Calculated properties

At the r²SCAN+rVV10 level, the etch step (*Ge)2SiCl2 + Cl(g) → (*Ge)SiCl3 + *Ge• (Cl• breaking the Si-Ge back bond, from the Si side; once the site has reacted with 1 Cl2) on Si0.5Ge0.5(100)-(2×1) slab with every dimer atom bonded to a single Cl (initial first coordination shell of one Si: Cl at 2.03, 2.09 Å and Ge at 2.37, 2.43 Å, in-plane cell area 1.22 nm²) (remark: includes the strain of a crowded layer; one random arrangement of the alloy; the saddle covers only a later part of the step; the saddle may be that of another motion) shows a Si-Cl separation at the saddle point (bond formed in the reaction) of 3.61 Å, an interatomic Si-Ge distance in the activated complex (bond cleaved by the reaction) of 2.50 Å and an ω_imag at the TS, lower bound on its absolute value of 26 cm-1.